DFT results

Ti5Sn2 (space group R-3m) by r²SCAN -> calculated density 6.12 g/cm³, energy relative to the most stable decomposition products 36 meV per atom, cohesive energy of the solid 4.60 eV atom⁻¹, density of states at the Fermi energy 0.51 per eV per atom
1T-iridium ditelluride by vdW-DF3-opt2 -> calculated density 10.13 g/cm³, energy relative to the most stable decomposition products 25 meV per atom, density of states at the Fermi energy 0.60 per eV per atom [experiment: density 10.3 g/cm³ (X-ray density)]